First-principles data

Calculations on KBiF4 (P4/mmm) with LDA yield a bulk modulus of 73 GPa.